Computed values

Within r2SCAN, tetragonal Bi2O2Te in I4/mmm (biaxially strained by +0.8% in the (001) plane) (remark: without LO-TO splitting) is found to have a highest-frequency Γ mode without LO–TO splitting of 382 cm⁻¹.